{"formula": "barium palladium rhodium germanide (BaPdRhGe2)", "sg": "I-4m2, tetragonal", "case": "neutral Rh vacancy defect, 25-atom simulation cell, with respect to the elemental phases", "xc": "vdW-DF2", "remark": "doubtful: it includes the strain energy of another functional's geometry", "energy of formation [eV]": 1.11}
{"formula": "intermetallic Sc3Zn7Ga2", "sg": "C2/m, monoclinic", "case": "(1 0 0) surface plane, 12.7 Å thick layer", "xc": "DFT-r2SCAN", "average nearest-neighbour interatomic distance [angstrom]": 2.624, "separation of the film's two opposite outermost atomic planes [angstrom]": 11.34, "minimum atomic pair distance r_min [angstrom]": 2.422}
{"formula": "cinnabar-type HgSe", "case": "Bi at the Se position, 1 of 12 replaced", "xc": "r2SCAN+D3(BJ)", "net μ_spin per cell [μB]": 1, "largest local magnetic moment (spin contribution) [μB]": 0.296}
{"formula": "AgTeCl3F3", "sg": "Fmm2, orthorhombic", "xc": "r2SCAN-L", "N(E) within ~0.4 eV of E_F [states/eV per atom]": 0.176}
{"formula": "tantalum zinc carbide (Ta3ZnC2)", "sg": "P6_3/mmc, hexagonal", "xc": "DFT-r2SCAN", "a-axis lattice constant [angstrom]": 3.142, "cell parameter along the c axis [angstrom]": 18.57}
{"formula": "intermetallic UFe4Al8", "sg": "C2/m, monoclinic", "case": "Cd at the Al position (12-fold site), 1 of 16 replaced", "xc": "PBEsol+SOC", "N(E) within ~0.4 eV of E_F [states/eV per atom]": 0.943, "net μ_spin per cell [μB]": 11.93, "largest local magnetic moment (spin contribution) [μB]": 1.452, "largest single-atom μ_orb (magnitude) [μB]": 1.366}
{"formula": "scandium nickel germanide (Sc2Ni3Ge)", "sg": "P6_3/mmc, hexagonal", "xc": "TM", "N(E) within ~0.4 eV of E_F [states/eV per atom]": 0.616}
{"formula": "SrRuIrGa2", "sg": "I-4m2", "xc": "DFT-r2SCAN", "ΔH_f [eV/atom]": -0.45}
{"formula": "gallium telluride (Ga2Te5)", "sg": "I4/m, tetragonal", "case": "vanadium at the Ga position, 1 of 8 replaced", "xc": "DFT-PBEsol", "net μ_spin per cell [μB]": 2, "largest local magnetic moment (spin contribution) [μB]": 1.910}
{"formula": "intermetallic Hf5TaFe4", "sg": "P4/mmm, tetragonal", "xc": "DFT-PBEsol", "N(E) within ~0.2 eV of E_F [states/eV per atom]": 0.580}
{"formula": "manganese chromium tin oxide (MnCr2SnO6)", "sg": "R3, rhombohedral", "case": "Ni at the Cr position (site 2 of 2), 1 of 8 replaced", "xc": "r2SCAN+rVV10", "net μ_spin per cell [μB]": 4, "largest local magnetic moment (spin contribution) [μB]": 4.239}
{"formula": "Ta2W2S7Te", "sg": "P1, triclinic", "xc": "optB88-vdW", "N(E) within ~0.4 eV of E_F [states/eV per atom]": 0.459}
{"formula": "La4AgZn2Al", "sg": "R-3m", "case": "Sn substituting for Al, 1 in 4", "xc": "DFT-HSE06", "energy of substitution [eV]": -0.80}
{"formula": "PtNi2Cu5", "sg": "Pbam", "case": "Zn substituting for Pt, 1 in 4", "xc": "DFT-HSE06", "energy of substitution [eV]": -0.21}
{"formula": "monoclinic ScOF", "case": "(0 1 0) surface plane, 5.1 Å thick layer", "xc": "DFT-PBEsol", "electron affinity (EA) [eV]": 1.19}
{"formula": "intermetallic La2Ce4CoSn2", "sg": "Amm2, orthorhombic", "xc": "PET-OMat-S (machine-learned potential)", "remark": "doubtful: it relaxed to a cell whose proportions differ from the given one's by over 8%", "ΔH_f [eV/atom]": -0.35}
{"formula": "rubidium titanium selenide (RbTi5Se8)", "sg": "C2/m, monoclinic", "xc": "DFT-r2SCAN", "a-axis lattice constant [angstrom]": 19.01, "cell parameter along the b axis [angstrom]": 3.634, "cell parameter along the c axis [angstrom]": 9.184}
{"formula": "InVSe2", "sg": "P-6m2", "case": "(11-20) surface, 9.8 Å film", "xc": "DFT-r2SCAN", "average nearest-neighbour interatomic distance [angstrom]": 2.559, "separation of the film's two opposite outermost atomic planes [angstrom]": 8.805, "minimum atomic pair distance r_min [angstrom]": 2.338}
{"formula": "hafnium zirconium tantalum nitride (Hf3Zr4TaN8)", "sg": "R-3m, rhombohedral", "case": "Na at the Zr position (site 1 of 2), 1 of 8 replaced", "xc": "HSEsol", "N(E) within ~0.4 eV of E_F [states/eV per atom]": 0.235}
{"formula": "TiMoS2Se2", "sg": "P3m1, trigonal", "case": "Cl at the S position (next to 3 Ti), 1 of 8 replaced", "xc": "HSE06+D3(BJ)", "remark": "doubtful: it includes the strain energy of another functional's geometry", "energy of substitution [eV]": -0.29}
{"formula": "intermetallic Ti6RuCu5", "sg": "Cm, monoclinic", "case": "neutral Ti vacancy defect (site 3 of 4), 36-atom simulation cell, with respect to the elemental phases", "xc": "DFT-PBEsol", "energy of formation [eV]": 3.17}
{"formula": "intermetallic TaNb2Mo5", "sg": "I4/mmm, tetragonal", "xc": "DFT-r2SCAN", "average volume per atom [Å³/atom]": 16.4}
{"formula": "intermetallic BaIrIn2", "sg": "Cmcm, orthorhombic", "case": "(1 1 0) surface plane, 12.3 Å thick layer", "xc": "HSEsol+SOC", "vacuum work function [eV]": 3.96}
{"formula": "copper indium aluminum oxide (CuIn4AlO8)", "sg": "F-43m, cubic", "case": "neutral In vacancy defect, cell size N_atoms = 28", "xc": "DFT-PBEsol", "N(E) within ~0.4 eV of E_F [states/eV per atom]": 0.287, "spin polarization ratio near the Fermi energy [%]": -70.27, "net μ_spin per cell [μB]": 3, "largest local magnetic moment (spin contribution) [μB]": 0.740}
{"formula": "CdZn3S2Se2", "sg": "Pm, monoclinic", "case": "neutral Se vacancy defect (next to 4 Zn), cell size N_atoms = 32", "xc": "DFT-HSE06", "computed largest E_g near the Fermi energy [eV]": 2.552, "computed highest occupied to lowest unoccupied eigenvalue gap [eV]": 2.552}
{"formula": "intermetallic Ti2Pt2Co3Cu", "sg": "Pm, monoclinic", "xc": "DFT-r2SCAN", "average volume per atom [Å³/atom]": 13.2}
{"formula": "intermetallic CaY8", "sg": "I4/mmm, tetragonal", "case": "(1 1 0) surface plane, 7.5 Å thick layer", "xc": "DFT-HSE06", "computed E_gap [eV]": 0.00}
{"formula": "gallium aluminum arsenide (Ga4AlAs5)", "sg": "I-4, tetragonal", "case": "Pb at the Al position, 1 of 4 replaced", "xc": "optB88-vdW", "computed largest E_g near the Fermi energy [eV]": 0.275, "computed highest occupied to lowest unoccupied eigenvalue gap [eV]": 0.000, "expt.": "Al0.2Ga0.8As (alloy, F-43m): band gap 1.76 eV (film, low temperature, -400 mV bias, photocurrent onset)"}
{"formula": "yttrium palladium zinc germanide (Y3PdZn3Ge2)", "sg": "P-62m, hexagonal", "xc": "PET-OMat-S (machine-learned potential)", "bulk modulus B [GPa]": 79}
{"formula": "intermetallic BaSr2Mg", "sg": "C2/m, monoclinic", "xc": "DFT-PBEsol", "a-axis lattice constant [angstrom]": 8.377, "cell parameter along the b axis [angstrom]": 8.386, "cell parameter along the c axis [angstrom]": 11.21}
{"formula": "intermetallic Mg5In4Ga", "sg": "P4/mmm, tetragonal", "case": "Cd at the In position (site 2 of 2), 1 of 16 replaced", "xc": "DFT-PBEsol", "N(E) within ~0.4 eV of E_F [states/eV per atom]": 0.377}
{"formula": "YNi4ZnSn2", "sg": "R-3m", "case": "(11-20) surface, 4.2 Å film", "xc": "GAM", "vacuum work function [eV]": 4.07}